Simulation summary

## SnHgTlKTe4 (I222)
r2SCAN+rVV10 results
mean on site force constant (K): 29 N/m
mean on site force constant (Tl): 19 N/m
mean on site force constant (Hg): 53 N/m
mean on site force constant (Sn): 144 N/m
mean on site force constant (Te): 74 N/m

## Cr3Se3S (Cm)
r²SCAN results
mean on site force constant (Cr): 135 N/m
mean on site force constant (Se): 116 N/m
mean on site force constant (S): 128 N/m

## ZrHf7O16 (P-1)
r²SCAN results
mean on site force constant (Hf): 378 N/m
mean on site force constant (Zr): 371 N/m
mean on site force constant (O): 229 N/m

## Cr2Ta (Fd-3m)
r²SCAN results
mean on site force constant (Ta): 201 N/m
mean on site force constant (Cr): 203 N/m

## CrAlZnO4 (Imma)
r2SCAN+U results
mean on site force constant (Zn): 181 N/m
mean on site force constant (Al): 310 N/m
mean on site force constant (Cr): 415 N/m
mean on site force constant (O): 264 N/m

## InYSe2 (R3m)
r2SCAN+rVV10 results
mean on site force constant (Y): 118 N/m
mean on site force constant (In): 18 N/m
mean on site force constant (Se): 79 N/m

## MgBiIO6 (P312)
r²SCAN results
mean on site force constant (Bi): 142 N/m
mean on site force constant (Mg): 193 N/m
mean on site force constant (I): 850 N/m
mean on site force constant (O): 212 N/m

## SnScCuS4 (Imma)
r²SCAN results
mean on site force constant (Cu): 56 N/m
mean on site force constant (Sc): 132 N/m
mean on site force constant (Sn): 156 N/m
mean on site force constant (S): 127 N/m

## YAg2 (I4/mmm)
r²SCAN results
mean on site force constant (Y): 110 N/m
mean on site force constant (Ag): 58 N/m

## VAgRb2S4 (Fddd)
r2SCAN+rVV10 results
mean on site force constant (Rb): 30 N/m
mean on site force constant (Ag): 73 N/m
mean on site force constant (V): 381 N/m
mean on site force constant (S): 129 N/m

## SnCoBi2O6 (P2_1/c)
r2SCAN+U results
mean on site force constant (Bi): 175 N/m
mean on site force constant (Co): 139 N/m
mean on site force constant (Sn): 394 N/m
mean on site force constant (O): 146 N/m

## La6RhO12 (R-3)
r²SCAN results
mean on site force constant (La): 190 N/m
mean on site force constant (Rh): 497 N/m
mean on site force constant (O): 131 N/m

## PtNiO4 (Cmmm)
r2SCAN+U results
mean on site force constant (Ni): 248 N/m
mean on site force constant (Pt): 723 N/m
mean on site force constant (O): 250 N/m

## D03 Co3Fe
r²SCAN results
mean on site force constant (Fe): 171 N/m
mean on site force constant (Co): 161 N/m

## BaMgF4 (Cmc21)
r²SCAN results
mean on site force constant (Ba): 113 N/m
mean on site force constant (Mg): 200 N/m
mean on site force constant (F): 94 N/m

## FeCu4Ge2S7 (C2)
r²SCAN results
mean on site force constant (Cu): 68 N/m
mean on site force constant (Fe): 130 N/m
mean on site force constant (Ge): 218 N/m
mean on site force constant (S): 156 N/m